r2SCAN+rVV10 gives H/Ir(100) with 6.8 H atoms nm⁻² adsorbed on the originally clean surface (1.18 nm² surface cell) (remark: this method missed its lab check on level shifts) a work function change relative to the unmodified surface of 0.01 eV.